Computed values

| crystal | case | functional | remark | initial-state chemical shift of the Zn 1s binding energy from its mean in the defect-free film [eV] | Zn 1s BE shift (initial state only, same atom, defective minus pristine) [eV] |
|---|---|---|---|---|---|
| a-InGaZnO (In:Ga:Zn = 5:1:6) | Zn atom (with a share of the trapped electrons; neighbours O at 1.98, 2.00 and 2.00 Å; nearest metal Zn at 2.58 Å; 1.64 Å from the defect) at an O vacancy (charge 0; the missing O was bonded to 4 Zn; nearest metals Zn at 1.6 Å, Zn at 1.6 Å, Zn at 1.7 Å, Zn at 2.1 Å and Ga at 3.5 Å) | r2SCAN | not checked against measurements; a learned potential made the glass; with the core hole its sign may differ | 0.81 | 0.75 |
| a-InGaZnO (In:Ga:Zn = 5:1:3) | Zn atom (bonded to 4 O; 2.74 Å from the defect) at interstitial H (charge -1; as a hydroxyl; nearest metals Zn at 2.3 Å, Zn at 2.4 Å, In at 2.5 Å, Zn at 2.7 Å and Ga at 2.8 Å) | r2SCAN | not checked against measurements; a learned potential made the glass; the structure isn't a minimum in HSE06; it may ionize in a larger cell; metals trap two of the electrons, and in HSE06 such forms are almost never as stable as charge +1; includes a lasting rearrangement of the glass; without the cell's charged background, about 0.2 eV higher per unit of positive charge; with the core hole its sign may differ | 0.03 | -0.31 |
| amorphous In-Zn-O with In:Zn = 1:5 | Zn atom (bonded to 4 O; 3.43 Å from the defect) at an O vacancy holding one H (charge +1; as H on metal; the missing O was bonded to 1 In and 3 Zn; nearest metals Zn at 2.0 Å, Zn at 2.2 Å, In at 2.6 Å, Zn at 2.7 Å and Zn at 3.2 Å) | r2SCAN | not checked against measurements; a learned potential made the glass; without the cell's charged background, about 0.2 eV higher per unit of positive charge; with the core hole its sign may differ | -0.17 | 0.00 |
| a-InGaZnO (In:Ga:Zn = 1:4:1) | Zn atom (bonded to 4 O; 3.68 Å from the defect) at interstitial H (charge +1; as a hydroxyl; nearest metals Ga at 2.4 Å, Ga at 2.4 Å, Zn at 2.4 Å, Ga at 2.8 Å and Zn at 3.1 Å) | r2SCAN | not checked against measurements; a learned potential made the glass; without the cell's charged background, about 0.2 eV higher per unit of positive charge; with the core hole its sign may differ | 0.36 | 0.08 |
| amorphous Ga-Zn-O with Ga:Zn = 1:2 | Zn atom (bonded to 4 O; 3.61 Å from the defect) at an O vacancy (charge 0; the missing O was bonded to 2 Ga and 1 Zn; nearest metals Zn at 1.5 Å, Ga at 1.9 Å, Ga at 2.4 Å, Ga at 2.9 Å and Zn at 3.2 Å) | r2SCAN | not checked against measurements; a learned potential made the glass; includes a lasting rearrangement of the glass; with the core hole its sign may differ | -0.53 | -0.36 |
| a-InGaZnO (In:Ga:Zn = 1:3:2) | Zn atom (bonded to 4 O; 3.48 Å from the defect) at interstitial H (charge +1; as a hydroxyl; nearest metals Zn at 2.3 Å, Ga at 2.3 Å, Zn at 2.8 Å, Ga at 2.9 Å and Ga at 3.0 Å) | r2SCAN | not checked against measurements; a learned potential made the glass; includes a lasting rearrangement of the glass; without the cell's charged background, about 0.2 eV higher per unit of positive charge; with the core hole its sign may differ | 0.20 | 0.11 |
| a-InGaZnO (In:Ga:Zn = 1:2:1) | Zn atom (bonded to 4 O; 3.85 Å from the defect) at an O vacancy holding one H (charge +1; as H on metal; the missing O was bonded to 2 In and 1 Ga; nearest metals Ga at 1.9 Å, In at 2.3 Å, In at 2.3 Å, Zn at 3.0 Å and In at 3.7 Å) | r2SCAN | not checked against measurements; a learned potential made the glass; without the cell's charged background, about 0.2 eV higher per unit of positive charge; with the core hole its sign may differ | -0.11 | 0.07 |
| amorphous Ga-Zn-O with Ga:Zn = 2:1 | Zn atom (bonded to 4 O; 3.78 Å from the defect) at an O vacancy (charge 0; the missing O was bonded to 3 Ga; nearest metals Ga at 1.5 Å, Ga at 1.9 Å, Ga at 2.2 Å, Ga at 3.1 Å and Zn at 3.4 Å) | r2SCAN | not checked against measurements; a learned potential made the glass; includes a lasting rearrangement of the glass; with the core hole its sign may differ | 0.12 | 0.07 |
| a-InGaZnO (In:Ga:Zn = 2:1:3) | Zn atom (bonded to 4 O and 1 H; to 4 O without the defect; 1.83 Å from the defect) at an O vacancy holding two H (charge 0; as two H on metals; the missing O was bonded to 3 In and 1 Zn; nearest metals In at 2.0 Å, Zn at 2.3 Å, In at 2.5 Å, In at 2.5 Å and Zn at 2.6 Å) | r2SCAN | not checked against measurements; a learned potential made the glass; with the core hole its sign may differ | -0.10 | 0.08 |
| amorphous In-Ga-Zn oxide (In:Ga:Zn = 1:1:4) | Zn atom (bonded to 4 O; 2.68 Å from the defect) at an O vacancy with one H 3.6 Å away (charge -1; as H on metal; the missing O was bonded to 2 In and 2 Zn; the metals nearest to the vacant site are In at 1.8 Å, In at 2.1 Å, Zn at 2.3 Å, Zn at 2.4 Å and In at 3.5 Å) | r2SCAN | not checked against measurements; a learned potential made the glass; it may ionize in a larger cell; metals trap two of the electrons, and in HSE06 such forms are almost never as stable as charge +1; without the cell's charged background, about 0.2 eV higher per unit of positive charge; with the core hole its sign may differ | -0.15 | -0.09 |
| amorphous Ga-Zn-O with Ga:Zn = 1:1 | Zn atom (bonded to 4 O and 1 H; to 5 O without the defect; 1.73 Å from the defect) at interstitial H (charge -1; as H on metal; nearest metals Zn at 1.7 Å, Zn at 1.7 Å, Ga at 2.6 Å, Ga at 3.0 Å and Zn at 3.4 Å) | r2SCAN | not checked against measurements; a learned potential made the glass; the structure isn't a minimum in HSE06; usually not the lowest form at this charge; without the cell's charged background, about 0.2 eV higher per unit of positive charge; with the core hole its sign may differ | 0.70 | 0.55 |
| amorphous In-Zn-O with In:Zn = 1:3 | Zn atom (neighbours O at 1.96, 2.05 and 2.08 Å; H at 1.75 Å; nearest metal Zn at 2.86 Å; 1.75 Å from the defect) at an O vacancy holding two H (charge 0; as two H on metals; the missing O was bonded to 3 In and 1 Zn; nearest metals In at 1.7 Å, Zn at 2.3 Å, In at 2.4 Å, In at 2.7 Å and In at 3.6 Å) | r2SCAN | not checked against measurements; a learned potential made the glass; with the core hole its sign may differ | 0.36 | 0.15 |
| amorphous Ga-Zn-O with Ga:Zn = 1:5 | Zn atom (bonded to 5 O; to 4 O without the defect; 2.36 Å from the defect) at interstitial H (charge -1; as a hydroxyl; nearest metals Zn at 2.2 Å, Zn at 2.3 Å, Zn at 2.3 Å, Zn at 2.4 Å and Zn at 2.5 Å) | r2SCAN | not checked against measurements; a learned potential made the glass; it may ionize in a larger cell; metals trap two of the electrons, and in HSE06 such forms are almost never as stable as charge +1; without the cell's charged background, about 0.2 eV higher per unit of positive charge; with the core hole its sign may differ | -0.10 | -0.10 |
| a-InGaZnO (In:Ga:Zn = 2:1:1) | Zn atom (bonded to 4 O; 3.54 Å from the defect) at an O vacancy (charge 0; the missing O was bonded to 3 In and 1 Zn; nearest metals Zn at 1.5 Å, In at 2.1 Å, In at 2.1 Å, In at 2.6 Å and In at 3.5 Å) | r2SCAN | not checked against measurements; a learned potential made the glass; it may ionize in a larger cell; with the core hole its sign may differ | -0.20 | 0.18 |
| amorphous In-Zn oxide (In:Zn = 1:2) | Zn atom (bonded to 4 O; 2.74 Å from the defect) at an O vacancy holding two H (charge +2; as one H on metal and a hydroxyl; the missing O was bonded to 2 In and 2 Zn; nearest metals In at 2.1 Å, Zn at 2.1 Å, Zn at 2.4 Å, In at 2.8 Å and Zn at 3.0 Å) | r2SCAN | not checked against measurements; a learned potential made the glass; without the cell's charged background, about 0.2 eV higher per unit of positive charge; with the core hole its sign may differ | 0.39 | 0.39 |
| a-InGaZnO (In:Ga:Zn = 1:1:2) | Zn atom (bonded to 4 O; 3.42 Å from the defect) at an O vacancy holding one H (charge +1; as H on metal; the missing O was bonded to 1 Ga and 2 Zn; nearest metals Ga at 1.9 Å, Zn at 1.9 Å, Zn at 2.5 Å, Ga at 3.3 Å and Zn at 3.4 Å) | r2SCAN | not checked against measurements; a learned potential made the glass; without the cell's charged background, about 0.2 eV higher per unit of positive charge; with the core hole its sign may differ | -0.19 | 0.04 |